DFT results

Mo3TaS5Se3 in Pm, #6, -0.75% [001] uniaxial strain
functional: PBE+rVV10L
calculated E_g: 0.00 eV

chalcopyrite magnesium germanium diarsenide
functional: vdW-DF
calculated E_g: 0.25 eV

Cs in P63/mmc
functional: rSCAN
calculated E_g: 0.00 eV
experiment: Cs (phase not stated): band gap = 0 eV (metallic, no gap)

BaFe2PAs in I4mm, +2.4% uniaxial strain along [110]
functional: r2SCAN
calculated E_g: 0.00 eV

Pt2PdMo3Si3 in P3m1, #156
functional: PBE
calculated E_g: 0.00 eV

Ba2TiSnO6 in Amm2, +0.8% uniaxial strain along [001]
functional: AM05
calculated E_g: 2.12 eV

BiAuTe2O8 in P2, #3, P = 12 GPa
functional: LAK
remark: doubtful: so small a gap may close between the k-points
calculated E_g: 0.09 eV

NbTaN2 in Imm2, #44
functional: SCAN
calculated E_g: 0.00 eV

Cu3CdMg2O6 in P3m1, #156
functional: optB88-vdW
calculated E_g: 0.00 eV

Mg2CaSb2 in P-3m1, #164, +1.2% [1-100] uniaxial strain
functional: GW (G0W0 from PBE)
calculated E_g: 1.45 eV

NbTaK2O6 in R3m, #160, +1.5% biaxial strain parallel to (0001)
functional: r2SCAN
calculated E_g: 2.79 eV
experiment: unstrained KTa0.5Nb0.5O3 (alloy): band gap = 3.6 eV

TiZrSr2O6 in P4/mbm, #127
functional: RPBE+U
calculated E_g: 2.40 eV